{"formula": "Rb2KTiOF5", "sg": "I4, #79", "xc": "HSE06", "calculated least direct gap [eV]": 6.23}
{"formula": "Bi2O3 (bismuth trioxide)", "sg": "P-3m1, #164", "xc": "r²SCAN", "electronic permittivity": 7.66}
{"formula": "Na2GeSeCl2", "sg": "Pmn21, #31", "xc": "HSE06", "calculated least direct gap [eV]": 1.06}
{"formula": "MgTe (magnesium telluride)", "sg": "P63/mmc, #194", "experiment": "MgTe (phase not stated): formation enthalpy = -209.3 kJ/mol, or -1.085 eV/atom (298.15 K)", "xc": "r²SCAN+rVV10", "energy of formation [eV/atom]": -0.9}
{"formula": "InTiTaO6", "sg": "P21/c, #14", "xc": "perturbation theory (r²SCAN)", "electronic permittivity, as AMSET was given it": 5.0}
{"formula": "K3Sn2O3Br", "sg": "P-3m1", "xc": "r²SCAN+rVV10", "volume [Å³/atom]": 24}
{"formula": "La(CO3)(OH)", "sg": "P212121", "xc": "HSE06", "calculated band gap [eV]": 7.3}
{"formula": "Li2NbSbO6", "sg": "C2", "xc": "r²SCAN", "electronic permittivity by r2SCAN": 3.79}
{"formula": "NiCr2S4", "sg": "C2/m", "xc": "HSE06", "calculated band gap [eV]": 1.1}
{"formula": "MgHfH4", "sg": "R-3m, #166", "xc": "PBEsol, Reuss's bound at 300 K", "Reuss bulk modulus at 300 K by PBEsol [GPa]": 89}
{"formula": "SbSeI (antimony selenide iodide)", "sg": "Pnma, #62", "experiment": "density = 5.88 g/cm³ (298 K, X-ray)", "xc": "rev-vdW-DF2", "density [g/cm³]": 5.69, "energy above competing phases [meV/atom]": -36}
{"formula": "LiBO2 (lithium metaborate)", "sg": "P21/c, #14", "xc": "r²SCAN, of the electrons alone, at long wavelengths", "refractive index": 1.583, "birefringence": 0.124}
{"formula": "Ti2Ag", "sg": "I4/mmm, #139", "xc": "r²SCAN", "volume [Å³/atom]": 17}
{"formula": "Be2(BO3)(ClO2)", "sg": "C2, #5", "xc": "PBEsol, harmonic", "lowest optical phonon at Γ (negative if imaginary) by PBEsol [cm⁻¹]": 81, "highest phonon at Γ without the LO shift by PBEsol [cm⁻¹]": 1294, "lowest phonon among the waves that double the cell (negative if imaginary) by PBEsol [cm⁻¹]": 38, "most imaginary phonon (negative, or 0 if there is none) by PBEsol [cm⁻¹]": 0, "top of the phonon spectrum by PBEsol [cm⁻¹]": 1398, "mean phonon frequency by PBEsol [cm⁻¹]": 565}
{"formula": "double perovskite LiLa2SbO6", "xc": "r²SCAN", "density [g/cm³]": 6.48, "energy above competing phases [meV/atom]": -11, "cohesive energy [eV/atom]": 5.77}
{"formula": "NaBeBO3", "sg": "P63/m", "xc": "r²SCAN+rVV10", "lowest optical vibration at Γ [cm⁻¹]": 107, "highest vibration at Γ, with the longitudinal shift [cm⁻¹]": 1450}
{"formula": "Cs2TiW3O12", "sg": "Cm, #8", "xc": "HSE06", "volume [Å³/atom]": 15}
{"formula": "YIr3GaSi", "sg": "C2/m, #12", "xc": "PBEsol", "energy of formation [eV/atom]": -0.8}
{"formula": "Ca2BiVO6", "sg": "Cmcm", "xc": "r²SCAN", "calculated least direct gap [eV]": 3.68}
{"formula": "SrMg5Sb2As2", "sg": "P-3m1, #164", "xc": "HSE06", "calculated least direct gap [eV]": 1.85}
{"formula": "Li3CoNi3Al7", "sg": "R3m, #160", "xc": "PBEsol", "phonon-limited resistivity at 300 K along the best direction [μΩ cm]": 8.22, "ratio of the highest to the lowest resistivity by direction": 1.97, "phonon-limited resistivity at 77 K by Ziman's formula [μΩ cm]": 0.88, "rise of the phonon-limited resistivity with temperature at 300 K [% per K]": 0.413, "Drude lifetime of the electrons at 300 K [fs]": 19.9, "plasma energy in PBEsol [eV]": 5.00}
{"formula": "ThNb2Ge2C", "sg": "P4/mmm", "xc": "r²SCAN+rVV10", "density [g/cm³]": 8.99, "energy above competing phases [meV/atom]": 83, "cohesive energy [eV/atom]": 6.61, "states at Fermi level [per eV per atom]": 0.63}
{"formula": "NaO2 (sodium hyperoxide)", "sg": "Pnnm, #58", "xc": "r²SCAN+rVV10", "net moment [μB/atom]": 0.0}
{"formula": "SrPt3Be2", "sg": "P6/mmm, #191", "xc": "isotropic Eliashberg theory in PBEsol", "superconducting temperature by isotropic Eliashberg theory [K]": 0.0}